Calculated properties

Q: What does r2SCAN+rVV10 give for Zn₅Li₂ (space group P6/mmm)?
A: The energy of formation is -0.07 eV/atom.

Task: estimate the r2SCAN+rVV10 result for RuLa₂I₂ (space group P3̄m1).
Answer: density 6.09 g/cm³ and cohesive energy 4.61 eV/atom

Task: estimate the HSE06 result for Zr2HS3Br3 (space group Cm).
Answer: calculated least direct gap 3.17 eV

Q: What does PBEsol give for CuYSi (space group P6₃/mmc)?
A: The mean linear thermal expansion at 300 K in the full quasi-harmonic approximation by PBEsol is 9.2 10⁻⁶/K and the share of the other modes' expansion at 300 K that stiffening modes cancel, by PBEsol is 10 %.

Q: What does r²SCAN give for B20 RuGe?
A: The density is 10.09 g/cm³, the energy above competing phases is 7 meV/atom and the cohesive energy is 5.35 eV/atom.

Q: What does r2SCAN+rVV10 give for Pd₃La (space group I4/mmm)?
A: The density is 10.27 g/cm³, the energy above competing phases is 120 meV/atom, the cohesive energy is 5.09 eV/atom and the states at Fermi level is 0.67 per eV per atom.

Task: estimate the r²SCAN result for TiCdRb₂O₄ (space group I4̄).
Answer: net moment 0.00 μB/atom

Q: What does PBEsol give for Zr₄CN₃ (space group R3̄m)?
A: The volume is 12.0 Å³/atom.

Q: What does anisotropic Eliashberg theory in PBEsol give for Li2CuPb (space group F-43m)?
A: The superconducting temperature by anisotropic Eliashberg theory is 0.0 K.

Q: What does r²SCAN give for rock-salt potassium hydride?
A: The electronic permittivity by r2SCAN is 2.58.

Q: What does r²SCAN give for CdHgRh (space group Pmmm)?
A: The volume is 20.9 Å³/atom.

Task: estimate the r2SCAN+rVV10 result for KF₃ (space group I4/mcm).
Answer: density 2.63 g/cm³, energy above competing phases 14 meV/atom and cohesive energy 2.49 eV/atom

Q: What does phonons alone in PBEsol, at 300 K give for Lu₂GeTe (space group R3̄m)?
A: The mean free path of electrons at 300 K is 21.4 nm.

Task: estimate the PBEsol result for Be₂RhNi (space group Fm3̄m).
Answer: resistivity at 300 K of a square wire 8 nm wide 15.7 μΩ cm

Task: estimate the r²SCAN result for Gd2S3-type yttrium(III) oxide.
Answer: net moment 0.00 μB/atom

Q: What does PBEsol give for Fe₂CaP₂ (space group I4/mmm)?
A: The density is 5.13 g/cm³ and the states at Fermi level is 0.38 per eV per atom.